Computed values

Sr3Au4Sn2 (space group C2/m) by r²SCAN -> DOS(EF) 0.47 per eV per atom
ScNi3 (space group Pm-3m) by r²SCAN -> DOS(EF) 0.72 per eV per atom